Calculated properties

We ran scalar-relativistic r2SCAN on the helium–krypton neutral-atom pair in isolation (energies in the center-of-mass system, collision at zero impact parameter, lowest state found) (remark: this method missed its lab check on noble gases' repulsion below 80 eV) and found that its turning-point distance for a collision energy of 1 eV is 2.001 Å, its turning-point distance for a collision energy of 3 eV is 1.680 Å, its turning-point distance for a collision energy of 10 eV is 1.307 Å, its turning-point distance for a collision energy of 30 eV is 0.947 Å, its turning-point distance for a collision energy of 100 eV is 0.632 Å and its turning-point distance for a collision energy of 300 eV is 0.4201 Å.
We ran scalar-relativistic PBE0 on the scandium–copper neutral-atom pair in isolation (energies in the center-of-mass system, collision at zero impact parameter, lowest state found) (remark: not checked against measurements) and found that its turning-point distance for a collision energy of 1000 eV is 0.514 Å and its turning-point distance for a collision energy of 3000 eV is 0.3487 Å.
When the zinc–lutetium neutral-atom pair in isolation (energies in the center-of-mass system, collision at zero impact parameter, lowest state found) is calculated with scalar-relativistic PBE0 (remark: not checked against measurements), the turning-point distance for a collision energy of 1 eV is 2.256 Å, the turning-point distance for a collision energy of 3 eV is 2.009 Å, the turning-point distance for a collision energy of 10 eV is 1.667 Å, the turning-point distance for a collision energy of 30 eV is 1.377 Å, the turning-point distance for a collision energy of 100 eV is 1.096 Å and the turning-point distance for a collision energy of 300 eV is 0.864 Å.
We ran scalar-relativistic PBE0 on the chlorine–selenium neutral-atom pair in isolation (energies in the center-of-mass system, collision at zero impact parameter, lowest state found) (remark: not checked against measurements) and found that its turning-point distance for a collision energy of 1 eV is 1.674 Å, its turning-point distance for a collision energy of 3 eV is 1.607 Å, its turning-point distance for a collision energy of 10 eV is 1.463 Å, its turning-point distance for a collision energy of 30 eV is 1.271 Å, its turning-point distance for a collision energy of 100 eV is 1.009 Å and its turning-point distance for a collision energy of 300 eV is 0.748 Å.
We ran scalar-relativistic PBE0 on the krypton–lanthanum neutral-atom pair in isolation (energies in the center-of-mass system, collision at zero impact parameter, lowest state found) (remark: not checked against measurements) and found that its turning-point distance for a collision energy of 1 eV is 2.571 Å, its turning-point distance for a collision energy of 3 eV is 2.281 Å, its turning-point distance for a collision energy of 10 eV is 1.931 Å, its turning-point distance for a collision energy of 30 eV is 1.609 Å, its turning-point distance for a collision energy of 100 eV is 1.261 Å and its turning-point distance for a collision energy of 300 eV is 0.958 Å.
When the gallium–lutetium neutral-atom pair in isolation (energies in the center-of-mass system, collision at zero impact parameter, lowest state found) is calculated with scalar-relativistic r2SCAN (remark: not checked against measurements), the turning-point distance for a collision energy of 1 eV is 2.038 Å, the turning-point distance for a collision energy of 3 eV is 1.902 Å, the turning-point distance for a collision energy of 10 eV is 1.652 Å, the turning-point distance for a collision energy of 30 eV is 1.387 Å, the turning-point distance for a collision energy of 100 eV is 1.109 Å and the turning-point distance for a collision energy of 300 eV is 0.874 Å.
We ran scalar-relativistic MP2 on the manganese–tantalum neutral-atom pair in isolation (energies in the center-of-mass system, collision at zero impact parameter, lowest state found) (remark: not checked against measurements) and found that its turning-point distance for a collision energy of 300 eV is 0.831 Å, its turning-point distance for a collision energy of 1000 eV is 0.630 Å and its turning-point distance for a collision energy of 3000 eV is 0.4561 Å.
When an isolated pair of neutral La and Os atoms (lowest electronic state found, head-on collision, by centre-of-mass energy) is calculated with scalar-relativistic Hartree-Fock (remark: not checked against measurements), the turning-point distance for a collision energy of 1000 eV is 0.768 Å and the turning-point distance for a collision energy of 3000 eV is 0.567 Å.
We ran scalar-relativistic r2SCAN on the titanium–platinum neutral-atom pair in isolation (energies in the center-of-mass system, collision at zero impact parameter, lowest state found) (remark: not checked against measurements; r2SCAN's free Ti atom has a configuration that isn't the lowest in CCSD(T); lacks spin-orbit coupling, which matters here) and found that its turning-point distance for a collision energy of 1 eV is 1.626 Å, its turning-point distance for a collision energy of 3 eV is 1.576 Å, its turning-point distance for a collision energy of 10 eV is 1.462 Å, its turning-point distance for a collision energy of 30 eV is 1.297 Å and its turning-point distance for a collision energy of 100 eV is 1.068 Å.
When the scandium–tellurium neutral-atom pair in isolation (energies in the center-of-mass system, collision at zero impact parameter, lowest state found) is calculated with scalar-relativistic CCSD(T) (remark: not checked against measurements), the turning-point distance for a collision energy of 1000 eV is 0.609 Å and the turning-point distance for a collision energy of 3000 eV is 0.4203 Å.
When the boron–titanium neutral-atom pair in isolation (energies in the center-of-mass system, collision at zero impact parameter, lowest state found) is calculated with scalar-relativistic PBE0 (remark: not checked against measurements), the turning-point distance for a collision energy of 1 eV is 1.375 Å, the turning-point distance for a collision energy of 3 eV is 1.276 Å, the turning-point distance for a collision energy of 10 eV is 1.102 Å, the turning-point distance for a collision energy of 30 eV is 0.911 Å, the turning-point distance for a collision energy of 100 eV is 0.699 Å and the turning-point distance for a collision energy of 300 eV is 0.4954 Å.
We ran scalar-relativistic CCSD(T) on the cadmium–iodine neutral-atom pair in isolation (energies in the center-of-mass system, collision at zero impact parameter, lowest state found) (remark: not checked against measurements) and found that its turning-point distance for a collision energy of 1 eV is 2.142 Å, its turning-point distance for a collision energy of 3 eV is 2.012 Å, its turning-point distance for a collision energy of 10 eV is 1.786 Å, its turning-point distance for a collision energy of 30 eV is 1.532 Å and its turning-point distance for a collision energy of 100 eV is 1.243 Å.
We ran scalar-relativistic ωB97M-V on the beryllium–argon neutral-atom pair in isolation (energies in the center-of-mass system, collision at zero impact parameter, lowest state found) (remark: not checked against measurements) and found that its turning-point distance for a collision energy of 1000 eV is 0.2716 Å and its turning-point distance for a collision energy of 3000 eV is 0.1473 Å.
We ran scalar-relativistic PBE0 on the magnesium–cesium neutral-atom pair in isolation (energies in the center-of-mass system, collision at zero impact parameter, lowest state found) (remark: not checked against measurements) and found that its turning-point distance for a collision energy of 1 eV is 2.811 Å, its turning-point distance for a collision energy of 3 eV is 2.310 Å, its turning-point distance for a collision energy of 10 eV is 1.824 Å, its turning-point distance for a collision energy of 30 eV is 1.450 Å, its turning-point distance for a collision energy of 100 eV is 1.064 Å and its turning-point distance for a collision energy of 300 eV is 0.789 Å.
When the sodium–iodine neutral-atom pair in isolation (energies in the center-of-mass system, collision at zero impact parameter, lowest state found) is calculated with scalar-relativistic Hartree-Fock (remark: not checked against measurements), the turning-point distance for a collision energy of 1000 eV is 0.521 Å and the turning-point distance for a collision energy of 3000 eV is 0.3485 Å.
We ran scalar-relativistic LDA on an isolated pair of neutral La atoms (lowest electronic state found, head-on collision, by centre-of-mass energy) (remark: not checked against measurements) and found that its turning-point distance for a collision energy of 1000 eV is 0.744 Å and its turning-point distance for a collision energy of 3000 eV is 0.537 Å.
We ran scalar-relativistic CCSD(T) on an isolated pair of neutral C and Sn atoms (lowest electronic state found, head-on collision, by centre-of-mass energy) (remark: not checked against measurements) and found that its turning-point distance for a collision energy of 1000 eV is 0.4254 Å and its turning-point distance for a collision energy of 3000 eV is 0.2712 Å.
We ran scalar-relativistic PBE0 on an isolated pair of neutral Na and Cu atoms (lowest electronic state found, head-on collision, by centre-of-mass energy) (remark: not checked against measurements) and found that its turning-point distance for a collision energy of 1 eV is 1.738 Å, its turning-point distance for a collision energy of 3 eV is 1.580 Å, its turning-point distance for a collision energy of 10 eV is 1.333 Å, its turning-point distance for a collision energy of 30 eV is 1.100 Å, its turning-point distance for a collision energy of 100 eV is 0.859 Å and its turning-point distance for a collision energy of 300 eV is 0.634 Å.
We ran scalar-relativistic CCSD(T) on the bromine–hafnium neutral-atom pair in isolation (energies in the center-of-mass system, collision at zero impact parameter, lowest state found) (remark: not checked against measurements; lacks spin-orbit coupling, which matters here; less sure, as one determinant describes the pair poorly) and found that its turning-point distance for a collision energy of 1 eV is 1.868 Å and its turning-point distance for a collision energy of 3 eV is 1.804 Å.
When a single gas-phase pair of neutral Mg atoms (energies in the center-of-mass system, collision at zero impact parameter, lowest state found) is calculated with scalar-relativistic PBE0 (remark: not checked against measurements), the turning-point distance for a collision energy of 1000 eV is 0.3458 Å and the turning-point distance for a collision energy of 3000 eV is 0.2115 Å.
We ran scalar-relativistic CCSD(T) on the carbon–silver neutral-atom pair in isolation (energies in the center-of-mass system, collision at zero impact parameter, lowest state found) (remark: not checked against measurements) and found that its turning-point distance for a collision energy of 1 eV is 1.531 Å, its turning-point distance for a collision energy of 3 eV is 1.432 Å, its turning-point distance for a collision energy of 10 eV is 1.253 Å, its turning-point distance for a collision energy of 30 eV is 1.044 Å, its turning-point distance for a collision energy of 100 eV is 0.812 Å and its turning-point distance for a collision energy of 300 eV is 0.620 Å.
When the niobium–technetium neutral-atom pair in isolation (energies in the center-of-mass system, collision at zero impact parameter, lowest state found) is calculated with scalar-relativistic MP2 (remark: not checked against measurements; less sure, as one determinant describes the pair poorly; far from CCSD(T), as second order isn't enough), the turning-point distance for a collision energy of 1 eV is 1.514 Å, the turning-point distance for a collision energy of 3 eV is 1.489 Å and the turning-point distance for a collision energy of 10 eV is 1.419 Å.
When the sodium–calcium neutral-atom pair in isolation (energies in the center-of-mass system, collision at zero impact parameter, lowest state found) is calculated with scalar-relativistic PBE0 (remark: not checked against measurements), the turning-point distance for a collision energy of 1000 eV is 0.406 Å and the turning-point distance for a collision energy of 3000 eV is 0.2467 Å.
When an isolated pair of neutral Si and Ag atoms (lowest electronic state found, head-on collision, by centre-of-mass energy) is calculated with scalar-relativistic CCSD(T) (remark: not checked against measurements), the turning-point distance for a collision energy of 1 eV is 1.789 Å, the turning-point distance for a collision energy of 3 eV is 1.683 Å, the turning-point distance for a collision energy of 10 eV is 1.487 Å, the turning-point distance for a collision energy of 30 eV is 1.258 Å, the turning-point distance for a collision energy of 100 eV is 1.004 Å and the turning-point distance for a collision energy of 1000 eV is 0.535 Å.